First-principles data

PBEsol predicts that triclinic ordered AgAlSTe0.5Se0.5 (space group P1) has a polycrystalline longitudinal sound velocity of 4.276 km s⁻¹, a transverse acoustic velocity v_T in polycrystalline form of 2.000 km s⁻¹ and a Debye temperature from elastic constants of 233.8 K.

PET-OMAD-S (machine-learned potential) gives monoclinic InGaAl4SbAs5 (space group Cm) a polycrystalline longitudinal sound velocity of 4.827 km s⁻¹, a transverse acoustic velocity v_T in polycrystalline form of 2.687 km s⁻¹ and a Debye temperature from elastic constants of 305.8 K.

PBEsol gives triclinic MgLiCuSiSTe3 (space group P1) a polycrystalline longitudinal sound velocity of 3.921 km s⁻¹, a transverse acoustic velocity v_T in polycrystalline form of 1.970 km s⁻¹ and a Debye temperature from elastic constants of 222.9 K.

MACE-MPA-0 (machine-learned potential) predicts that cubic Ba2ScTiO6 (space group Fm-3m) has a polycrystalline longitudinal sound velocity of 6.425 km s⁻¹, a transverse acoustic velocity v_T in polycrystalline form of 3.483 km s⁻¹ and a Debye temperature from elastic constants of 480.8 K.

PBEsol gives Ta3NbPd8 (space group Immm) (remark: doubtful: it relaxed to a cell whose proportions differ from the given one's by over 8%) a polycrystalline longitudinal sound velocity of 4.711 km s⁻¹, a transverse acoustic velocity v_T in polycrystalline form of 1.927 km s⁻¹ and a Debye temperature from elastic constants of 260.3 K.

PBEsol predicts that monoclinic Sr6As2PAt3 (space group C2/m) has a polycrystalline longitudinal sound velocity of 3.194 km s⁻¹, a transverse acoustic velocity v_T in polycrystalline form of 1.846 km s⁻¹ and a Debye temperature from elastic constants of 185.6 K.

PBEsol gives monoclinic MnNi3Ga (space group C2/c) a polycrystalline longitudinal sound velocity of 5.697 km s⁻¹, a transverse acoustic velocity v_T in polycrystalline form of 2.902 km s⁻¹ and a Debye temperature from elastic constants of 432.2 K.

MACE-MPA-0+D3(BJ) (machine-learned potential) gives AlIn2Ga5As7Sb (space group Pm) a polycrystalline longitudinal sound velocity of 4.317 km s⁻¹, a transverse acoustic velocity v_T in polycrystalline form of 2.231 km s⁻¹ and a Debye temperature from elastic constants of 254.6 K.

HSE06 gives orthorhombic Nb4CoAg2 (space group Cmmm) a polycrystalline longitudinal sound velocity of 5.578 km s⁻¹, a transverse acoustic velocity v_T in polycrystalline form of 2.988 km s⁻¹ and a Debye temperature from elastic constants of 390.6 K.

PBEsol predicts that triclinic ordered CsTiTe1.5Se0.5 (space group P1) has a polycrystalline longitudinal sound velocity of 2.178 km s⁻¹, a transverse acoustic velocity v_T in polycrystalline form of 1.164 km s⁻¹ and a Debye temperature from elastic constants of 114.6 K.

PBEsol gives monoclinic ordered In0.5Al0.25Ga0.25Se (space group Pm) a polycrystalline longitudinal sound velocity of 3.372 km s⁻¹, a transverse acoustic velocity v_T in polycrystalline form of 1.997 km s⁻¹ and a Debye temperature from elastic constants of 229.2 K.

SevenNet-l3i5 (machine-learned potential) gives cubic Pd2Ni6N (space group Fm-3m) a polycrystalline longitudinal sound velocity of 5.378 km s⁻¹, a transverse acoustic velocity v_T in polycrystalline form of 2.434 km s⁻¹ and a Debye temperature from elastic constants of 366.5 K.

PBEsol gives monoclinic Sc6Co3AsP2 (space group C2) a polycrystalline longitudinal sound velocity of 6.275 km s⁻¹, a transverse acoustic velocity v_T in polycrystalline form of 3.488 km s⁻¹ and a Debye temperature from elastic constants of 456.4 K.

HSE06 predicts that Zr6RuTeSe (space group P-6) has a polycrystalline longitudinal sound velocity of 5.310 km s⁻¹, a transverse acoustic velocity v_T in polycrystalline form of 2.946 km s⁻¹ and a Debye temperature from elastic constants of 356.9 K.

SevenNet-0 (machine-learned potential) gives cubic TiRhAs (space group F-43m) a polycrystalline longitudinal sound velocity of 5.016 km s⁻¹, a transverse acoustic velocity v_T in polycrystalline form of 1.905 km s⁻¹ and a Debye temperature from elastic constants of 248.8 K.

PET-OMAD-S (machine-learned potential) predicts that irarsite (IrAsS) (space group P213) has a polycrystalline longitudinal sound velocity of 5.432 km s⁻¹, a transverse acoustic velocity v_T in polycrystalline form of 3.153 km s⁻¹ and a Debye temperature from elastic constants of 412.6 K.

PBEsol gives orthorhombic CsKMgSnS4 (space group I222) a polycrystalline longitudinal sound velocity of 3.488 km s⁻¹, a transverse acoustic velocity v_T in polycrystalline form of 1.932 km s⁻¹ and a Debye temperature from elastic constants of 213.8 K.

PET-MAD-S 1.6+D3(BJ) (machine-learned potential) predicts that In8AsP2Sb5 (space group Cm) has a polycrystalline longitudinal sound velocity of 3.790 km s⁻¹, a transverse acoustic velocity v_T in polycrystalline form of 1.993 km s⁻¹ and a Debye temperature from elastic constants of 210.9 K.

PBEsol predicts that Y2Ag2S2TeSe (space group P1) has a polycrystalline longitudinal sound velocity of 4.092 km s⁻¹, a transverse acoustic velocity v_T in polycrystalline form of 2.170 km s⁻¹ and a Debye temperature from elastic constants of 252.7 K.

PBEsol predicts that monoclinic MoWCoNi2Si4 (space group Cm) has a polycrystalline longitudinal sound velocity of 6.181 km s⁻¹, a transverse acoustic velocity v_T in polycrystalline form of 3.057 km s⁻¹ and a Debye temperature from elastic constants of 426.2 K.

PBEsol predicts that monoclinic LaYFe2CSi2 (space group Cm) has a polycrystalline longitudinal sound velocity of 5.824 km s⁻¹, a transverse acoustic velocity v_T in polycrystalline form of 3.359 km s⁻¹ and a Debye temperature from elastic constants of 440.9 K.

PBEsol gives orthorhombic ordered Sr0.25Ca0.75PdAg (space group Pmm2) a polycrystalline longitudinal sound velocity of 4.216 km s⁻¹, a transverse acoustic velocity v_T in polycrystalline form of 2.176 km s⁻¹ and a Debye temperature from elastic constants of 267.5 K.

PBEsol predicts that monoclinic ordered Li2SiSe2.5S0.5 (space group Cm) has a polycrystalline longitudinal sound velocity of 3.929 km s⁻¹, a transverse acoustic velocity v_T in polycrystalline form of 1.966 km s⁻¹ and a Debye temperature from elastic constants of 234.2 K.

PBEsol gives orthorhombic Co4Ni (space group Immm) a polycrystalline longitudinal sound velocity of 6.470 km s⁻¹, a transverse acoustic velocity v_T in polycrystalline form of 3.493 km s⁻¹ and a Debye temperature from elastic constants of 531.6 K.